Calculated properties

crystal	space group	functional	remark	K/G	longitudinal wave speed c_L [km s⁻¹]	shear-wave speed c_s [km s⁻¹]	mean sound velocity v_m [km s⁻¹]	Debye temperature [K]	lower limit of lattice thermal conductivity [W/(m·K)]
BaMg2In2	#129	r2SCAN	metallic, and in good metals electrons carry most of the heat	1.86	3.60	2.01	2.24	215	0.44
BaMgPdSn2	P4/nmm	r2SCAN	metallic, and in good metals electrons carry most of the heat	1.85	3.92	2.20	2.44	244	0.52
La3Ag2Al4	C2/m	r2SCAN	metallic, and in good metals electrons carry most of the heat	1.64	4.50	2.61	2.89	297	0.64
olivine-type CaYGaO4	Pnma	r2SCAN	-	2.14	6.87	3.68	4.11	507	1.4
RhIr2Te6	#12	r2SCAN	metallic, and in good metals electrons carry most of the heat	1.82	4.05	2.28	2.54	261	0.57
Y2PtAgAl4	Amm2	r2SCAN	metallic, and in good metals electrons carry most of the heat	1.58	5.39	3.16	3.50	390	0.91
Y2AuZn3Al4	#115	r2SCAN	metallic, and in good metals electrons carry most of the heat	1.94	5.02	2.78	3.09	348	0.84
CaMg14MnO16	#123	r²SCAN+U	-	1.32	9.37	5.75	6.35	885	2.5
Mg4Ir2In5	#10	r2SCAN	metallic, and in good metals electrons carry most of the heat	2.39	3.45	1.79	2.00	217	0.52
Zr4CN	I41md	r2SCAN	metallic, and in good metals electrons carry most of the heat	1.81	6.77	3.81	4.24	495	1.2
Sr2MnTaO6	#14	r²SCAN+U	-	2.01	6.22	3.40	3.79	486	1.3
K2MnTe2	#72	r²SCAN+rVV10	-	2.45	2.96	1.52	1.70	154	0.31